{"formula": "Ru-doped Σ13 (431)[1̄11] symmetric tilt grain boundary in fcc Cu", "case": "solute swapped for a Cu atom 2.4 Å from the plane of the boundary, one per 0.98 nm² of boundary area", "xc": "r²SCAN", "remark": "this method missed its lab check", "energy change on moving the solute from a substitutional site in bulk Cu to the segregation site [eV]": -0.02}